DFT results

CoAgIO₆ (#5) | r2SCAN | average net Bader charge per Ag atom: 1.10 e | average net Bader charge per Co atom: 1.56 e | average net Bader charge per I atom: 3.49 e | average net Bader charge per O atom: -1.02 e
FeMn (#12) | r2SCAN | average net Bader charge per Mn atom: 0.18 e | average net Bader charge per Fe atom: -0.18 e
SnGa₂HgCl₈ (#166) | r2SCAN+rVV10 | average net Bader charge per Hg atom: 0.05 e | average net Bader charge per Ga atom: 1.65 e | average net Bader charge per Sn atom: 1.39 e | average net Bader charge per Cl atom: -0.59 e
C₁₄H₂₆Mo₂N₃NaO₁₇ (#1) | r2SCAN+U+rVV10 | average net Bader charge per Na atom: 0.90 e | average net Bader charge per Mo atom: 2.43 e | average net Bader charge per C atom: 0.79 e | average net Bader charge per O atom: -1.19 e | average net Bader charge per N atom: -1.09 e | average net Bader charge per H atom: 0.25 e
Pt5AuZn6 (Cmmm) | r2SCAN | average net Bader charge per Pt atom: -0.69 e | average net Bader charge per Au atom: -0.50 e | average net Bader charge per Zn atom: 0.65 e
La₃TlRb₄O₈ (#166) | r2SCAN | average net Bader charge per Rb atom: 0.81 e | average net Bader charge per Tl atom: 1.41 e | average net Bader charge per La atom: 2.06 e | average net Bader charge per O atom: -1.36 e
AuGeSi (#25) | r2SCAN | average net Bader charge per Au atom: -0.55 e | average net Bader charge per Ge atom: 0.08 e | average net Bader charge per Si atom: 0.47 e
WCsH₂F₈ (#2) | r2SCAN+U | average net Bader charge per Cs atom: 0.96 e | average net Bader charge per W atom: 3.20 e | average net Bader charge per H atom: 0.76 e | average net Bader charge per F atom: -0.71 e
Rb₃TeF₇ (#127) | r2SCAN | average net Bader charge per Rb atom: 0.91 e | average net Bader charge per Te atom: 2.72 e | average net Bader charge per F atom: -0.78 e
V₆BaS₈ (#148) | r2SCAN | average net Bader charge per Ba atom: 1.54 e | average net Bader charge per V atom: 1.29 e | average net Bader charge per S atom: -1.16 e
La3ZnSi2 (Pnma) | r2SCAN | average net Bader charge per La atom: 1.24 e | average net Bader charge per Zn atom: -0.54 e | average net Bader charge per Si atom: -1.59 e
RuV₂Ti (#71) | r2SCAN | average net Bader charge per Ti atom: 1.21 e | average net Bader charge per V atom: 0.30 e | average net Bader charge per Ru atom: -1.81 e